Computed values

The (100) surface of tetragonal BeZn3Se4 [I-42m, tetragonal] (8.3-Å-thick slab) was studied in hybrid DFT (HSE06), where its surface energy equals 1.1 J/m2.